Calculated properties

Calculations on orthorhombic ScAg₇Zn₅ in Imm2 with r2SCAN meta-GGA yield a ρλ figure of merit along the worst transport axis of 15.3 ×10⁻¹⁶ Ω m². With r2SCAN+rVV10, we obtain for tetragonal K₂AlBr₅ in I4mm a formation energy per atom of -1.60 eV per atom.